{"compound": "γ-ZrH", "space_group": "P4_2/mmc", "method": "MS2", "electronic density of states near the Fermi level (within about 0.4 eV) [states/eV per atom]": 0.525}
{"compound": "corundum-type Ti2O3", "system": "In dopant on a Ti site (In_Ti), 1 in 16", "method": "DFT (PBEsol)", "electronic density of states near the Fermi level (within about 0.4 eV) [states/eV per atom]": 0.562}
{"compound": "TiNbWAl9", "space_group": "Cm", "system": "neutral Al vacancy (V_Al) (next to 8 Al, 1 Nb and 3 Ti), 36-atom cell", "method": "HSE03+SOC", "electronic density of states near the Fermi level (within about 0.4 eV) [states/eV per atom]": 0.265}
{"compound": "Y3Au7Ga4", "space_group": "P-1", "system": "neutral Y vacancy (site 1 of 2), 28-atom cell", "method": "DFT (PBEsol)", "electronic density of states near the Fermi level (within about 0.4 eV) [states/eV per atom]": 0.450}
{"compound": "CrN", "space_group": "I4/mmm", "system": "Cd substituting for Cr, 1 in 16", "method": "hybrid DFT (HSE06)", "electronic density of states near the Fermi level (within about 0.4 eV) [states/eV per atom]": 0.181, "spin polarization near EF [%]": -29.50, "total spin moment per cell [μ_B]": 3.942, "largest single-site spin moment (m_max) [μ_B]": 2.559}
{"compound": "Sc6Al2CO", "space_group": "Fm-3m", "system": "Si dopant on an Al site (Si_Al), 1 in 8", "method": "hybrid DFT (HSE06)", "electronic density of states near the Fermi level (within about 0.4 eV) [states/eV per atom]": 0.407}
{"compound": "Zr2SeTe3", "space_group": "Pm", "method": "optB88-vdW", "electronic density of states near the Fermi level (within about 0.4 eV) [states/eV per atom]": 0.273}
{"compound": "Nb4ZnSnC2", "space_group": "P-6m2", "method": "HSE03", "electronic density of states near the Fermi level (within about 0.4 eV) [states/eV per atom]": 0.412}
{"compound": "Ta2S3", "space_group": "P6_322", "system": "Hf dopant on a Ta site (Hf_Ta) (site 1 of 3), 1 in 24", "method": "DFT (r2SCAN)", "electronic density of states near the Fermi level (within about 0.4 eV) [states/eV per atom]": 0.443}
{"compound": "A15 Mo3Ge", "system": "Ta dopant on a Ge site (Ta_Ge), 1 in 8", "method": "DFT (PBEsol)", "electronic density of states near the Fermi level (within about 0.4 eV) [states/eV per atom]": 0.552}
{"compound": "Si3C2Ge", "space_group": "P1", "system": "P dopant on a Si site (P_Si) (site 1 of 6), 1 in 12", "method": "DFT (PBEsol)", "electronic density of states near the Fermi level (within about 0.4 eV) [states/eV per atom]": 0.176}
{"compound": "CdSnBi2", "space_group": "I-42d", "method": "hybrid DFT (HSE06)", "electronic density of states near the Fermi level (within about 0.4 eV) [states/eV per atom]": 0.089}
{"compound": "Mg2Hf2Pt3", "space_group": "Cm", "method": "DFT (PBEsol)", "remark": "doubtful: it relaxed to a cell whose proportions differ from the given one's by over 8%", "electronic density of states near the Fermi level (within about 0.4 eV) [states/eV per atom]": 0.389}
{"compound": "TaWMo3N5", "space_group": "P3m1", "system": "Nb dopant on a W site (Nb_W), 1 in 4", "method": "hybrid DFT (HSE06)", "electronic density of states near the Fermi level (within about 0.4 eV) [states/eV per atom]": 0.384}
{"compound": "ZrTi2NbN4", "space_group": "P4mm", "system": "Sn dopant on a Ti site (Sn_Ti) (site 1 of 2), 1 in 8", "method": "r²SCAN+rVV10", "electronic density of states near the Fermi level (within about 0.4 eV) [states/eV per atom]": 0.413}
{"compound": "MgScAu2Si2", "space_group": "Amm2", "method": "DFT (PBEsol)", "electronic density of states near the Fermi level (within about 0.4 eV) [states/eV per atom]": 0.303}
{"compound": "SnZrNb2S8", "space_group": "P3m1", "method": "GFN1-xTB (tight binding)", "remark": "doubtful: it relaxed to a cell whose proportions differ from the given one's by over 8%", "electronic density of states near the Fermi level (within about 0.4 eV) [states/eV per atom]": 0.755}
{"compound": "CaF2-type CoSi2", "system": "Ge dopant on a Co site (Ge_Co), 1 in 8", "method": "r²SCAN+rVV10", "electronic density of states near the Fermi level (within about 0.4 eV) [states/eV per atom]": 0.202}
{"compound": "Zr5Ga3", "space_group": "P6_3/mcm", "system": "Ti dopant on a Zr site (Ti_Zr) (8-fold site), 1 in 20", "method": "DFT (r2SCAN)", "electronic density of states near the Fermi level (within about 0.4 eV) [states/eV per atom]": 0.880}
{"compound": "Ti3WGe4Si4", "space_group": "P2", "method": "hybrid DFT (HSE06)", "electronic density of states near the Fermi level (within about 0.4 eV) [states/eV per atom]": 0.290}
{"compound": "Heusler LiNi2Ge", "space_group": "Fm-3m", "system": "Cu dopant on a Ni site (Cu_Ni), 1 in 16", "method": "hybrid DFT (HSE06)", "electronic density of states near the Fermi level (within about 0.4 eV) [states/eV per atom]": 0.413}
{"compound": "L12 TiAl3", "system": "Si dopant on an Al site (Si_Al), 1 in 48", "method": "r²SCAN+SOC", "electronic density of states near the Fermi level (within about 0.4 eV) [states/eV per atom]": 0.508}
{"compound": "AlB2", "space_group": "P6/mmm", "method": "LAK", "electronic density of states near the Fermi level (within about 0.4 eV) [states/eV per atom]": 0.115}
{"compound": "Pd3Ni7", "space_group": "C2/m", "system": "neutral Ni vacancy (V_Ni) (site 1 of 4), 30-atom cell", "method": "DFT (PBEsol)", "electronic density of states near the Fermi level (within about 0.4 eV) [states/eV per atom]": 1.487, "spin polarization near EF [%]": -61.76, "largest single-site spin moment (m_max) [μ_B]": 0.795}
{"compound": "ZrNi4Ag", "space_group": "F-43m", "system": "neutral Ag antisite on the Ni site (Ag_Ni), 24-atom cell", "method": "DFT (r2SCAN)", "electronic density of states near the Fermi level (within about 0.4 eV) [states/eV per atom]": 0.640}
{"compound": "Ru", "method": "vdW-DF-cx", "electronic density of states near the Fermi level (within about 0.4 eV) [states/eV per atom]": 0.808}
{"compound": "YRh2Sn", "space_group": "I4/mmm", "system": "In dopant on a Sn site (In_Sn), 1 in 8", "method": "hybrid DFT (HSE06)", "electronic density of states near the Fermi level (within about 0.4 eV) [states/eV per atom]": 0.263}
{"compound": "RuNi4Si10", "space_group": "R-3m", "system": "Ge dopant on a Si site (Ge_Si) (site 4 of 5), 3.33% Ge", "method": "hybrid DFT (HSE06)", "electronic density of states near the Fermi level (within about 0.4 eV) [states/eV per atom]": 0.192}
{"compound": "TaW3S7Se", "space_group": "Pm", "method": "rVV10", "electronic density of states near the Fermi level (within about 0.4 eV) [states/eV per atom]": 0.287}
{"compound": "Ba2AgZn3In4", "space_group": "C222", "system": "Ga dopant on an In site (Ga_In) (site 2 of 3), 1 in 12", "method": "DFT (PBEsol)", "electronic density of states near the Fermi level (within about 0.4 eV) [states/eV per atom]": 0.528}
{"compound": "TaPt2S2Se4", "space_group": "Cm", "system": "neutral Pt vacancy (next to 1 S and 5 Se), 27-atom cell", "method": "HSE06+D3(BJ)", "electronic density of states near the Fermi level (within about 0.4 eV) [states/eV per atom]": 0.191}
{"compound": "body-centered tetragonal Ga", "method": "r²SCAN+D3(BJ)", "electronic density of states near the Fermi level (within about 0.4 eV) [states/eV per atom]": 0.366}